Simulation summary

Cs4Sr3Br10 [I4/mmm] by r2SCAN+rVV10 => avg. Bader charge (Cs) 0.88 e, avg. Bader charge (Sr) 1.57 e, avg. Bader charge (Br) -0.82 e
Na3Tm2BiSe6 [C2/m, #12] by HSE06 (remark: 4f levels left out) => calculated band gap 3.3 eV
Zr4AlSi [P4/mcc, #124] by r²SCAN => average volume per atom 20 Å3/atom
Cr3Pt12In [P4/mmm, #123] by r²SCAN => number of 3d electrons per chromium atom in filled states 4.9, barycentre of the filled part of the Cr 3d band referenced to the Fermi energy -2.09 eV, number of 5d electrons per platinum atom in filled states 9.0, barycentre of the filled part of the Pt 5d band referenced to the Fermi energy -3.55 eV, number of 5s electrons per indium atom in filled states 1.1, barycentre of the filled part of the In 5s band referenced to the Fermi energy -6.69 eV
CaMg30CoO32 [P4/mmm, #123] by r2SCAN+U => electric field gradient Vzz at Ca 0.05 ×10²¹ V/m², EFG asymmetry (Ca) 0.06, absolute value of the nuclear quadrupole coupling constant of calcium 0.050 MHz, highest nuclear quadrupole resonance frequency of calcium 0.011 MHz, electric field gradient Vzz at Co 10.7 ×10²¹ V/m², EFG asymmetry (Co) 0.08
Mg3Au4Zn2 [C2/m] by r²SCAN => number of 5d electrons per gold atom in filled states 9.8, barycentre of the filled part of the Au 5d band referenced to the Fermi energy -5.16 eV, number of 3d electrons per zinc atom in filled states 10, barycentre of the filled part of the Zn 3d band referenced to the Fermi energy -7.81 eV
Ba3Ca2Au4Zn2 [P-3m1, #164] by r²SCAN => calculated energy gap including spin-orbit interaction 0.00 eV
Ba2CaIr [Immm] by r2SCAN+rVV10 (remark: metallic, and in good metals electrons carry most of the heat) => Pugh's ratio B/G 1.57, longitudinal speed of sound 2.47 km/s, speed of sound (transverse waves) 1.45 km/s, average sound velocity 1.60 km/s, Debye temperature θD 137 K, κph,min 0.25 W/(m·K)
cubic rubidium cadmium fluoride by r2SCAN shifted to the HSE06 gap => refractive index n (λ → ∞) 1.50, electronic contribution to the dielectric constant 2.24, refractive index at a wavelength of 589 nm 1.51, V-number 76, absorption threshold for vertical transitions at α = 1 μm⁻¹ 7.00 eV, calculated absorption onset relative to the band gap 1.77 eV
HfCo7 [P4/mmm] by r²SCAN => calculated energy gap including spin-orbit interaction 0.00 eV
Ba2SrSbO6 [Fm-3m, #225] by r²SCAN => unscreened Drude ħω_p 1.47 eV, energy of the lowest plasmon mode 1.05 eV, spectral width of the transmission window above the plasmon 0.00 eV, solar absorptivity of the opaque material 88 %, daylight transmittance of a 10 nm film 98 %, mean imaginary dielectric constant ε₂ due to interband transitions at wavelengths of 800 to 2500 nm 1.9
Y4SbSe2 [Cmcm, #63] by r2SCAN+rVV10 => interband imaginary permittivity ε″ at 0.5 eV 58, interband imaginary permittivity ε″ at 0.75 eV 39, interband imaginary permittivity ε″ at 1 eV 25, interband imaginary permittivity ε″ at 1.25 eV 17, interband imaginary permittivity ε″ at 1.5 eV 13, interband imaginary permittivity ε″ at 2 eV 10
La5CoRe3O16 [P-1] by r2SCAN+U => C45 5.1 GPa, C46 3.3 GPa, C56 5.0 GPa
beryllium diphosphide [C2/c, #15] by HSE06 => calculated lowest direct bandgap 1.65 eV, calculated energy gap including spin-orbit interaction 1.53 eV
CaMg14MnO16 [Pmmm] by r2SCAN+U => largest sphere-integrated spin magnetisation 4.10 Bohr magnetons
MnFe(BO3)2 [P-1, #2] by r2SCAN+U => C45 -3.2 GPa, C46 -2.1 GPa, C56 -21.7 GPa
Cs4K2BiAs [P-6m2, #187] by r2SCAN+rVV10 => VB1–VB2 splitting 0.05 eV
SrInPuCl6 [P-31c] by r2SCAN+U => absolute value of the nuclear quadrupole coupling constant of indium 12.4 MHz, highest nuclear quadrupole resonance frequency of indium 2.02 MHz, electric field gradient Vzz at Cl -3.78 ×10²¹ V/m², EFG asymmetry (Cl) 0.85, absolute value of the nuclear quadrupole coupling constant of chlorine 7.47 MHz, highest nuclear quadrupole resonance frequency of chlorine 4.16 MHz
La2Rh3Ge [R-3m, #166] by r²SCAN => C11 200 GPa, C12 67.0 GPa, C13 97.0 GPa, C33 251 GPa, C44 14.2 GPa, C14 0.7 GPa
BaCaZnP2 [Cmc2_1, #36] by r2SCAN+rVV10 shifted to the HSE06 gap => refractive index n (λ → ∞) 2.89, electronic contribution to the dielectric constant 8.36, refractive index at a wavelength of 589 nm 3.35, double refraction at long wavelengths 0.221, birefringence at a wavelength of 589 nm 0.198, absorption threshold for vertical transitions at α = 1 μm⁻¹ 1.39 eV
YCu2Ga2 [P4/nmm, #129] by r²SCAN => formation energy from the elements -0.5 eV atom⁻¹
AcH2I3 [C2/m, #12] by r2SCAN+rVV10 => E_hull 117 meV per atom, cohesive energy 3.26 eV atom⁻¹, ρ_calc 4.42 g/cm^3, SOC-corrected formation energy -1.103 eV atom⁻¹
TiIrZnAl [F-43m, #216] by r²SCAN => shear modulus 54.8 GPa, Young's modulus E 149 GPa, Poisson's ratio σ 0.37, ρ_calc 9.65 g/cm^3, incompressibility K 185 GPa, universal elastic anisotropy (AU) 7.8
Rb2CrU3O12 [R-3m] by r2SCAN+U => total magnetic moment per atom 0.1 μ_B/atom
Sc6Bi5Te [C2/m, #12] by r2SCAN+rVV10 => real part of the relative permittivity at 633 nm 11, ε″(633 nm) 16
CoTi(PO4)2 [P-1, #2] by r2SCAN+U => avg. Bader charge (Co) 1.51 e, avg. Bader charge (Ti) 2.45 e, avg. Bader charge (P) 3.88 e, avg. Bader charge (O) -1.46 e
MoTe2 [P-6m2] by r2SCAN+rVV10 => in-plane (ab) hole effective mass 1.4 mₑ, m*h,∥c 19 mₑ
ZnBeTe2 [R3m, #160] by r2SCAN+rVV10 shifted to the HSE06 gap => absorption threshold for vertical transitions at α = 1 μm⁻¹ 3.15 eV, calculated absorption onset relative to the band gap 0.55 eV, absorption threshold for vertical transitions at α = 10 μm⁻¹ 3.83 eV, optical absorption coefficient for vertical transitions at a wavelength of 589 nm 0.00 per μm, ideal solar conversion efficiency of a 0.5 micron thick PV cell without phonon-assisted absorption 2.7 %
YGa2Ge [P4/mmm, #123] by r²SCAN => average Bader volume of Y 15.0 Å^3, average Bader volume of Ga 19.9 Å^3, average Bader volume of Ge 22.8 Å^3
La2NiPt6Ge [C2/m, #12] by r²SCAN => interband imaginary permittivity ε″ at 0.5 eV 49, interband imaginary permittivity ε″ at 0.75 eV 35, interband imaginary permittivity ε″ at 1 eV 37, interband imaginary permittivity ε″ at 1.25 eV 36, interband imaginary permittivity ε″ at 1.5 eV 33, interband imaginary permittivity ε″ at 2 eV 25
Hf2ZrIr [Cmcm, #63] by r²SCAN => width of the hyperbolic region 0.00 eV, mean imaginary dielectric constant ε₂ due to interband transitions at wavelengths of 800 to 2500 nm 41
Mg2PtAl6 [P-3m1, #164] by r²SCAN => DOS at EF with SOC 0.32 per eV per atom, binding energy per atom relative to free atoms (SOC included) 3.61 eV atom⁻¹